Sr₃MgAg₂ in P4/mmm by PET-MAD-S 1.6 (machine-learned potential) => elastic stiffness coefficient c44 16.28 GPa, ν_H 0.284, speed of sound (longitudinal, polycrystalline) 3.202 km s⁻¹, shear sound speed (polycrystalline) 1.759 km s⁻¹, Debye temperature derived from elastic moduli 184.5 K
ZnHfO₃ in R3̄ by PET-MAD-S 1.6 (machine-learned potential) => elastic stiffness coefficient c44 29.09 GPa, ν_H 0.391, speed of sound (longitudinal, polycrystalline) 5.210 km s⁻¹, shear sound speed (polycrystalline) 2.208 km s⁻¹, Debye temperature derived from elastic moduli 329.2 K
TiNbSnC in P6̄m2 by PET-OMat-S (machine-learned potential) => elastic stiffness coefficient c44 99.98 GPa, ν_H 0.251, speed of sound (longitudinal, polycrystalline) 6.003 km s⁻¹, shear sound speed (polycrystalline) 3.460 km s⁻¹, Debye temperature derived from elastic moduli 458.7 K
Ti₄InGeN₂ in P6̄m2 by PET-OMat-S (machine-learned potential) => elastic stiffness coefficient c44 102.5 GPa, ν_H 0.258, speed of sound (longitudinal, polycrystalline) 6.436 km s⁻¹, shear sound speed (polycrystalline) 3.675 km s⁻¹, Debye temperature derived from elastic moduli 507.5 K
Mg₄CuAl in I422 by PET-OMat-S (machine-learned potential) => elastic stiffness coefficient c44 25.25 GPa, ν_H 0.343, speed of sound (longitudinal, polycrystalline) 5.258 km s⁻¹, shear sound speed (polycrystalline) 2.569 km s⁻¹, Debye temperature derived from elastic moduli 318.6 K
ZnFe₇N₂ in I4/mmm by PET-OMat-S (machine-learned potential) => elastic stiffness coefficient c44 37.67 GPa, ν_H 0.353, speed of sound (longitudinal, polycrystalline) 5.809 km s⁻¹, shear sound speed (polycrystalline) 2.766 km s⁻¹, Debye temperature derived from elastic moduli 414.6 K
InAl₂AsSb₂ in P3m1 by BEEF-vdW => elastic stiffness coefficient c44 23.26 GPa, ν_H 0.268, empirically estimated Vickers hardness 3.853 GPa, speed of sound (longitudinal, polycrystalline) 4.251 km s⁻¹, shear sound speed (polycrystalline) 2.395 km s⁻¹, Debye temperature derived from elastic moduli 254.4 K
CoZnSn₂O₆ in R3 by SevenNet-l3i5 (machine-learned potential) => elastic stiffness coefficient c44 23.66 GPa, ν_H 0.375, speed of sound (longitudinal, polycrystalline) 5.395 km s⁻¹, shear sound speed (polycrystalline) 2.410 km s⁻¹, Debye temperature derived from elastic moduli 355.1 K
ordered K₀.₅Na₀.₅GaSi in P4mm by PET-OMat-S (machine-learned potential) => elastic stiffness coefficient c44 11.13 GPa, ν_H 0.302, speed of sound (longitudinal, polycrystalline) 3.809 km s⁻¹, shear sound speed (polycrystalline) 2.027 km s⁻¹, Debye temperature derived from elastic moduli 233.4 K
Sn₂CGe in P4̄m2 by PET-OMat-S (machine-learned potential) => elastic stiffness coefficient c44 43.03 GPa, ν_H 0.283, empirically estimated Vickers hardness 5.164 GPa, speed of sound (longitudinal, polycrystalline) 4.362 km s⁻¹, shear sound speed (polycrystalline) 2.401 km s⁻¹, Debye temperature derived from elastic moduli 282.1 K
Nb₂Cr in I4/mcm by MACE-MPA-0 (machine-learned potential) => elastic stiffness coefficient c44 51.00 GPa, ν_H 0.380, speed of sound (longitudinal, polycrystalline) 5.419 km s⁻¹, shear sound speed (polycrystalline) 2.383 km s⁻¹, Debye temperature derived from elastic moduli 314.8 K
TiNbVW in F4̄3m by DFT-PBEsol => elastic stiffness coefficient c44 43.37 GPa, Drude ħω_p (rms average over x, y and z) 7.150 eV, direction-averaged resistivity scaling figure of merit (ρ_0λ) 4.350 10⁻¹⁶ Ω m², ν_H 0.381, speed of sound (longitudinal, polycrystalline) 5.118 km s⁻¹, shear sound speed (polycrystalline) 2.245 km s⁻¹
KInSe₂ in I4̄m2 by PET-OMat-S+D3(BJ) (machine-learned potential) => elastic stiffness coefficient c44 10.85 GPa, ν_H 0.308, speed of sound (longitudinal, polycrystalline) 3.249 km s⁻¹, shear sound speed (polycrystalline) 1.711 km s⁻¹, Debye temperature derived from elastic moduli 185.1 K
InSc₂Hf in P4/mmm by PET-MAD-S 1.6 (machine-learned potential) (remark: doubtful: it relaxed to a cell whose proportions differ from the given one's by over 8%) => elastic stiffness coefficient c44 64.34 GPa, ν_H 0.243, speed of sound (longitudinal, polycrystalline) 4.060 km s⁻¹, shear sound speed (polycrystalline) 2.364 km s⁻¹, Debye temperature derived from elastic moduli 275.6 K
Hg2SnGeAs4 in I-4 by DFT-PBEsol => elastic stiffness coefficient c44 35.05 GPa, maximum zone-centre vibrational frequency of the computational cell 246.1 cm^-1, ν_H 0.305, speed of sound (longitudinal, polycrystalline) 3.651 km s⁻¹, shear sound speed (polycrystalline) 1.935 km s⁻¹, Debye temperature derived from elastic moduli 215.7 K
BaPbSO6 in P312 by PET-MAD-S 1.6 (machine-learned potential) => elastic stiffness coefficient c44 36.49 GPa, ν_H 0.330, speed of sound (longitudinal, polycrystalline) 5.029 km s⁻¹, shear sound speed (polycrystalline) 2.534 km s⁻¹, Debye temperature derived from elastic moduli 346.0 K
Mg₂Rh in P3̄m1 by PET-OMat-S (machine-learned potential) => elastic stiffness coefficient c44 25.91 GPa, ν_H 0.335, speed of sound (longitudinal, polycrystalline) 4.892 km s⁻¹, shear sound speed (polycrystalline) 2.438 km s⁻¹, Debye temperature derived from elastic moduli 318.5 K
Ti4InSiN2 in P-6m2 by PET-OMat-S (machine-learned potential) => elastic stiffness coefficient c44 109.2 GPa, ν_H 0.247, speed of sound (longitudinal, polycrystalline) 7.004 km s⁻¹, shear sound speed (polycrystalline) 4.061 km s⁻¹, Debye temperature derived from elastic moduli 563.8 K
Cd₇S₅Te₂ in R3m by PET-MAD-S 1.6 (machine-learned potential) => elastic stiffness coefficient c44 13.61 GPa, ν_H 0.362, speed of sound (longitudinal, polycrystalline) 3.780 km s⁻¹, shear sound speed (polycrystalline) 1.756 km s⁻¹, Debye temperature derived from elastic moduli 194.1 K
K2AlTlI6 in R3 by PET-OMat-S (machine-learned potential) => elastic stiffness coefficient c44 6.07 GPa, ν_H 0.335, speed of sound (longitudinal, polycrystalline) 2.089 km s⁻¹, shear sound speed (polycrystalline) 1.041 km s⁻¹, Debye temperature derived from elastic moduli 98.05 K
MoNbO₄ in P4̄2₁m by DFT-PBEsol => elastic stiffness coefficient c44 107.5 GPa, ν_H 0.313, speed of sound (longitudinal, polycrystalline) 8.190 km s⁻¹, shear sound speed (polycrystalline) 4.273 km s⁻¹, Debye temperature derived from elastic moduli 634.8 K
LaAu₂Zn₃ in P6/mmm by SevenNet-l3i5 (machine-learned potential) => elastic stiffness coefficient c44 21.78 GPa, ν_H 0.385, speed of sound (longitudinal, polycrystalline) 3.441 km s⁻¹, shear sound speed (polycrystalline) 1.487 km s⁻¹, Debye temperature derived from elastic moduli 184.4 K
HfZr3Cu2 in P4mm by PET-OMat-S (machine-learned potential) => elastic stiffness coefficient c44 59.44 GPa, ν_H 0.313, speed of sound (longitudinal, polycrystalline) 4.433 km s⁻¹, shear sound speed (polycrystalline) 2.313 km s⁻¹, Debye temperature derived from elastic moduli 287.6 K
Na₂BaS₂ in I4/mmm by PET-OMat-S (machine-learned potential) => elastic stiffness coefficient c44 2.77 GPa, ν_H 0.363, speed of sound (longitudinal, polycrystalline) 3.912 km s⁻¹, shear sound speed (polycrystalline) 1.813 km s⁻¹, Debye temperature derived from elastic moduli 207.0 K